{"formula": "H2S adsorbed on fluorinated anatase TiO2(101), with 5.2 terminal F and 5.2 bridging F per nm²", "case": "coverage 0.86 per nm², intact", "xc": "r²SCAN+rVV10", "remark": "the gap nearly closes, so it's sensitive to the cell and method", "min. nonbonded d(S···Ti), S in adsorbate, Ti in surface [angstrom]": 4.14, "largest change in d(S–H) from the free to the adsorbed molecule [angstrom]": 0.001}